| Formula | Space group | Method | Remark | Enthalpy of formation [eV/atom] | experiment |
|---|---|---|---|---|---|
| Au2Al | No. 140 | SCAN | doubtful: it includes the strain energy of another functional's geometry | -0.41 | Au2Al (γ): formation enthalpy = -104.7 kJ/mol |
| SrCaAuAg | Amm2 | PET-OMAD-S (machine-learned potential) | - | -0.51 | - |
| RbCd2BO3BrCl | R3 | HSE06 | - | -1.76 | - |
| La2ScSn2 | Immm | PET-OMAD-S (machine-learned potential) | - | -0.69 | - |
| Ni2Al3 | No. 139 | RPA@PBEsol | doubtful: it includes the strain energy of another functional's geometry | -0.47 | Ni2Al3 (hexagonal, P-3m1): formation enthalpy = -282.4 kJ/mol (298 K) |
| ScZnAg2 | No. 99 | LDA | - | -0.21 | - |
| RbHSe | No. 11 | PET-OMAD-S (machine-learned potential) | - | -0.69 | - |
| Ru3PtCu2Al6 | No. 107 | PBEsol | - | -0.63 | - |